monoclinic ZrO2 (P21/c), Cl on O's site next to a vacancy of Zr, charge -3, on the O site with 3 Zr at 2.05 to 2.16 Å by r2SCAN → Zr Bader charge averaged over 2 atoms located 3.2 Å from the center of the defect 2.65 e, net Bader charge of one oxygen atom located 3.2 Å from the centre of the defect -1.27 e, net Bader charge of one zirconium atom located 3.3 Å from the centre of the defect 2.59 e, O Bader charge averaged over 2 atoms located 3.4 Å from the center of the defect -1.33 e, net Bader charge of one oxygen atom located 3.5 Å from the centre of the defect -1.36 e, net Bader charge of one oxygen atom located 3.7 Å from the centre of the defect -1.32 e
HfO4Zr (Pc), hydrogen interstitial, polar orthorhombic, layer-by-layer Hf/Zr ordering on (001), defect charge -1 by r2SCAN → net Bader charge of one zirconium atom located 1.9 Å from the centre of the defect 2.59 e, net Bader charge of one hafnium atom located 2.0 Å from the centre of the defect 2.60 e, O Bader charge averaged over 2 atoms located 2.1 Å from the center of the defect -1.33 e, O Bader charge averaged over 3 atoms located 2.3 Å from the center of the defect -1.32 e, net Bader charge of one oxygen atom located 2.5 Å from the centre of the defect -1.35 e, Hf Bader charge averaged over 2 atoms located 2.6 Å from the center of the defect 2.65 e